With r²SCAN, we obtain for GaIn2AsPSb (Cm) (strained +3.38% in shear between [100] and [010]) a lowest optical phonon frequency at Γ (imaginary shown as negative) of 50.16 cm-1. With PBEsol, we obtain for RuWN2 (P3m1) a ρ_0λ averaged over transport directions of 9.689 10⁻¹⁶ Ω m², a bulk resistivity × MFP, basal plane of 9.910 10⁻¹⁶ Ω m², a ρλ along the c-axis of 9.277 10⁻¹⁶ Ω m², a Hill-averaged Poisson ratio of 0.367, a longitudinal wave velocity of the polycrystalline aggregate of 5.909 km s⁻¹ and a transverse elastic wave velocity in the polycrystal of 2.712 km s⁻¹. With rigid-ion Morse (force field), we obtain for Ruddlesden-Popper Fe2Sr3O6 (remark: not the ground state; without LO-TO splitting) a top zone-centre optical mode of 644 cm-1. With MS1, we obtain for Ga5ZnHf2 (Cmmm) a mean atomic volume of 16.6 Å³/atom. With PBEsol, we obtain for KBr (P42/mnm) a static ε_r of 3.5. As measured, KBr (Fm-3m) has a static permittivity of 4.88 (300 K). Calculations on SnLu3C (Pm-3m) (fixed Sc3SnC cell) with r²SCAN yield a room-temperature resistivity of 21.5 μΩ cm. Calculations on ZnAuLaSb2 (P3m1) with r²SCAN yield a formation energy per atom of -0.69 eV atom⁻¹. Calculations on Pd2MoTa (Cmmm) with PET-OMAD-S (machine-learned potential) yield a bulk modulus B_0 of 248 GPa. Calculations on Ca2AgBr5 (C2/c) with r²SCAN yield a mean atomic volume of 27.9 Å³/atom. Calculations on Ag4TiY (Cmmm) (fixed YScAg4 cell) with SCAN yield a near-Fermi-level density of states (DOS, window half-width ≈ 0.2 eV) of 0.383 states/eV per atom, a spin polarization near the Fermi level of 1.29 % and a maximum local spin moment of 1.010 Bohr magnetons. With PBEsol, we obtain for CrRb3O3F3 (R3) an elastic stiffness constant C33 of 42.89 GPa, an elastic stiffness constant C44 of 13.85 GPa, a Hill-averaged Poisson ratio of 0.345, a longitudinal wave velocity of the polycrystalline aggregate of 3.506 km s⁻¹, a transverse elastic wave velocity in the polycrystal of 1.706 km s⁻¹ and a θ_D^el of 219.2 K. With PET-OMat-S (machine-learned potential), we obtain for SnInPd (Ima2) (remark: without LO-TO splitting) a top zone-centre optical mode of 170 cm-1.